r2SCAN+rVV10 run on BiCdO2Cl (Cmcm) finished: density = 7.30 g/cm³, energy above the convex hull of competing phases = 62 meV per atom, E_coh per atom = 3.55 eV per atom
r2SCAN+rVV10 run on cesium gold oxide CsAu3O2 (Cmcm) finished: density = 9.51 g/cm³, E_coh per atom = 3.40 eV per atom